{"formula": "Hf3Sb2", "sg": "R-3m, no. 166", "xc": "OFR2", "formation energy [eV per atom]": -0.4}
{"formula": "PdCu2Al", "sg": "P4/mmm, no. 123", "xc": "vdW-DF3-opt1", "density of states within about 0.2 eV of the Fermi level [states/eV per atom]": 0.394, "mean Fermi velocity [10⁵ m/s]": 6.658}
{"formula": "PdSi2", "sg": "Fm-3m", "case": "on the lattice of NiSi2", "xc": "hybrid DFT (HSE06)", "remark": "without LO-TO splitting", "highest zone-center phonon [cm⁻¹]": 401}
{"formula": "KRh2P2", "sg": "I4/mmm", "xc": "DFT-PBEsol", "resistivity times mean free path, ρλ (along c) [10⁻¹⁶ Ω m²]": 173.7}
{"formula": "AuCuIn4", "sg": "P4/mmm", "xc": "OFR2", "calculated band gap [eV]": 0.0}
{"formula": "HfW2Si6", "sg": "C222, no. 21", "xc": "DFT-PBEsol", "volume [Å³ per atom]": 14}
{"formula": "Cs2AgI", "sg": "P4/mmm, no. 123", "xc": "SevenNet-l3i5 (machine-learned potential)", "remark": "without LO-TO splitting", "highest zone-center phonon [cm⁻¹]": 72}
{"formula": "Ca2CdTe2S", "sg": "Immm, no. 71", "xc": "DD-r2SCANH", "calculated band gap [eV]": 1.9}
{"formula": "TiSnS4", "sg": "I-4, no. 82", "xc": "DFT-PBEsol", "remark": "doubtful", "static dielectric constant": 12}
{"formula": "Cs4IF3", "sg": "Pm-3m, no. 221", "xc": "DFT (r2SCAN)", "density [g/cm³]": 3.750, "mean distance to the nearest neighbour [Å]": 3.409, "lattice constant a [Å]": 6.817, "mean distance from F to its 6 nearest neighbours [Å]": 3.409, "mean distance from I to its 6 nearest neighbours [Å]": 3.409}
{"formula": "TiRh2Al3", "sg": "P4/mmm, no. 123", "case": "+0.75% biaxial strain in the (001) plane", "xc": "DFT-PBEsol", "volume [Å³ per atom]": 14}
{"formula": "LaIrCu", "sg": "P-6m2, no. 187", "xc": "PET-OMat-S (machine-learned potential)", "lowest optical phonon at the zone centre (negative if imaginary) [cm⁻¹]": 81.34}
{"formula": "Ca4MgZnO6", "sg": "C2/m, no. 12", "xc": "hybrid DFT (HSE06)", "remark": "doubtful", "hole mass (harmonic mean over directions) [m_e]": 1.464}
{"formula": "Ga2GeTe", "sg": "I-42d, no. 122", "xc": "PET-MAD-S 1.6 (machine-learned potential)", "lowest optical phonon at the zone centre (negative if imaginary) [cm⁻¹]": 63.89, "mean lattice thermal conductivity at 300 K [W/(m K)]": 10.07, "lattice thermal conductivity across the c axis at 300 K [W/(m K)]": 10.18, "lattice thermal conductivity along the c axis at 300 K [W/(m K)]": 9.853, "mean lattice thermal conductivity at 300 K with a single isotope of each element [W/(m K)]": 10.34}
{"formula": "Rb2CdSnCl6", "sg": "R-3", "xc": "DFT (LDA)", "formation energy [eV per atom]": -1.6}
{"formula": "hexagonal germanium oxide", "case": "-0.8% uniaxial strain along [1-100]", "xc": "rigid-ion Morse (force field)", "energy relative to the unstrained cell [meV/atom]": 0.140, "uniaxial stress, positive in tension [GPa]": -0.354}